Task: estimate the r2SCAN result for an O atom (bonded to 1 In, 1 Ga and 1 Zn; to 1 In, 1 Ga and 2 Zn without the defect; 2.39 Å from the defect) at an O vacancy (charge +2; the missing O was bonded to 3 In and 1 Ga; nearest metals In at 2.2 Å, Ga at 2.2 Å, In at 2.4 Å, In at 2.9 Å and Zn at 3.5 Å) in amorphous-phase InGaZnO4 (remark: not checked against measurements; a learned potential made the glass; without the cell's charged background, about 0.2 eV higher per unit of positive charge; with the core hole its sign may differ).
Answer: O 1s binding energy shift in the initial-state approximation, relative to the O mean in the pristine film 0.02 eV and initial-state O 1s core-level binding energy shift relative to the same atom in the defect-free structure 0.23 eV